DFT results

Q: What does r²SCAN give for Cr solute atom at the Σ9 (114) symmetric tilt grain boundary about the [1-10] axis in body-centred cubic Mo (substituted for the most compressed Mo atom, one solute atom per 0.84 nm² of grain boundary) (remark: this method missed its lab check)?
A: The segregation energy relative to a substitutional site in bulk Mo (negative = favorable segregation) is -0.73 eV.